We ran r²SCAN+DMFT at 600 K with a fixed double counting on HfMnCo4 (F-43m) (double counting: fixed, kelvin: 600) and found that its spectral weight on magnetic ions normalised to the total at the poorer edge of the DMFT energy gap, assigned 0 if there is no gap or a broad band sets it is 0.00 %.

When 3R-niobium disulfide (R3m) (double counting: following, kelvin: 600) is calculated with r²SCAN+DMFT at 600 K, the spectral weight on magnetic ions normalised to the total at the poorer edge of the DMFT energy gap, assigned 0 if there is no gap or a broad band sets it is 0.00 %.

When CuV2O6 (copper metavanadate) (Cmce) (double counting: following, kelvin: 600) is calculated with r²SCAN+DMFT at 600 K, the spectral weight on magnetic ions normalised to the total at the poorer edge of the DMFT energy gap, assigned 0 if there is no gap or a broad band sets it is 12 %.

When ThFeB4 (Pbam) (double counting: fixed, kelvin: 600) is calculated with r²SCAN+DMFT at 600 K with a fixed double counting, the spectral weight on magnetic ions normalised to the total at the poorer edge of the DMFT energy gap, assigned 0 if there is no gap or a broad band sets it is 0.00 %.

We ran r²SCAN+DMFT at 600 K with a fixed double counting on Nb2Fe3Co9P7 (P-6) (double counting: fixed, kelvin: 600) and found that its spectral weight on magnetic ions normalised to the total at the poorer edge of the DMFT energy gap, assigned 0 if there is no gap or a broad band sets it is 0.00 %.

When half-Heusler MnIrSb (F-43m) (double counting: fixed, kelvin: 600) is calculated with r²SCAN+DMFT at 600 K with a fixed double counting, the spectral weight on magnetic ions normalised to the total at the poorer edge of the DMFT energy gap, assigned 0 if there is no gap or a broad band sets it is 0.00 %.

When Fe18CoGa4Te4 (P4/mmm) (double counting: fixed, kelvin: 600) is calculated with r²SCAN+DMFT at 600 K with a fixed double counting, the spectral weight on magnetic ions normalised to the total at the poorer edge of the DMFT energy gap, assigned 0 if there is no gap or a broad band sets it is 0.00 %.